Calculated properties

| Formula | Functional | Result |
|---|---|---|
| Σ19(116) grain boundary in molybdenum with interstitial carbon at site 3 and with sulfur and oxygen replacing the host atoms at the spacious and compressed sites respectively | PET-MAD (a learned potential, grain ang: 15, relaxed ang: 10) | segregation energy per defect -1.29 eV; boundary energy -0.16 J/m²; excess volume 1.15 Å |
| Co Σ3(111) GB + C_i (site 1, 4× cell) | LDA (VASP) | segregation energy per defect 0.16 eV; boundary energy 0.0200 J/m² |
| (10-14) GB in Ru (configuration 2) with interstitial O at site 2 | LDA (VASP, on a learned potential's structure, mesh ang: 32) | segregation energy per defect -2.48 eV |
| a (10-14) grain boundary in Ru with S in hole 1 | r2SCAN (VASP, on a learned potential's structure, cutoff ev: 450, mesh ang: 32, semicore: True) | segregation energy per defect -2.67 eV |